DFT results

## a-Ta₂O₅ (4.7 OH/nm²), MoO2Cl2 adsorbed on a full inhibitor layer of trimethoxy(propyl)silane (bound by Si(nPr)(OMe)3 + H* → SiC5H13O2* + CH4O; 1.6 per nm²), slab cell with a surface area of 1.27 nm²
rev-vdW-DF2//r2SCAN+rVV10 results
remark: not checked against measurements; one patch of a glass that a learned potential made; the slab has a lower form
molecular adsorption energy (negative if bound): -0.81 eV

## zinc blende Si₀.₅Ge₀.₅, complex formed by the Ge vacancy and F in an interstitial position, an ordered alloy, charge -2, spin 1/2, about Cs symmetry, nucleus: Si with 4 Ge at 2.40 to 2.42 Å, 6.27 Å from the atom with the most spin, mean of 2 alike
r2SCAN on HSE06 geometries results
net spin on the atom (in its Voronoi cell): 0.018 electrons

## 4H-SiC(0001), with one OH on each top Si atom, ordered monolayer of the silanetriol C18H40O3Si (O-H* + R-Si(OH)3 → O-Si(OH)2R* + H2O, R = octadecyl), 1-molecule cell, 4.07 molecules/nm²
rev-vdW-DF2 results
remark: this kind of calculation missed its lab check; on the hexagonally stacked one of this polytype's two terraces; the silanes aren't cross-linked
monolayer thickness (from the uncoated surface's top atom to the molecules', not counting H): 18.5 Å

## baddeleyite (ZrO₂), Ti on the Zr site, charge -2, spin 1, about C1 symmetry, nucleus: Zr with 7 O at 1.98 to 2.32 Å, 3.93 Å from the atom with the most spin
r2SCAN on HSE06 geometries results
remark: not checked against measurements
quadrupole coupling eQVzz/h of ⁹¹Zr: -33.0 MHz

## Ge (Fd-3m) with Ga on 1.85% of the Ge sites (8.1×10²⁰ cm⁻³), periodic array of neutral dopants, at the undoped r2SCAN lattice, no spin-orbit coupling, conduction band edge taken at L
r2SCAN results
remark: not checked against measurements
Fermi level below the valence band edge (undoped host with as many holes in jellium): 0.363 eV

## cerium-doped ZrO₂, monoclinic P21/c polymorph, 6.25% cation-site doping, epitaxially strained to the (111) plane of the polar phase at +1% biaxial strain, in its own lowest-energy orientation, single Zr₃₀Ce₂O₆₄ SQS
LDA results
remark: not checked against measurements
mean static permittivity (at fixed strain): 21.9
static permittivity normal to the film (at fixed strain, with its long axis at about 55° to the film's normal, its twofold axis at about 55° to the film's normal and the normal within its obtuse angle): 22.9
mean optical permittivity: 5.66
lowest principal static permittivity (at fixed strain): 19.9
middle principal static permittivity (at fixed strain): 22.1
highest principal static permittivity (at fixed strain): 23.8

## the reaction Zr(N(CH3)2)(Cp)* → Zr(N(CH3)2)* + (Cp)* on Si-terminated ZrSi2(021) (axes c < a < b)
rev-vdW-DF2 results
remark: the barrier may be too low, as DFT didn't follow the whole path; a much lower path may exist
Zr-C distance in the transition state (breaking bond): 3.68 Å
magnitude of the transition state's imaginary frequency (rigid slab): 52 cm-1
net Bader charge on the adsorbate in the transition state: 0.60 e
zero-point correction to the forward barrier: -0.09 eV

## wurtzite-type AlN with gadolinium substituted on 25% of the cation sites, fully relaxed, single Al₃₆Gd₁₂N₄₈ SQS
r2SCAN results
remark: the same calculation in r2SCAN+rVV10 missed its lab check
electromechanical coupling kt²: 8.2 %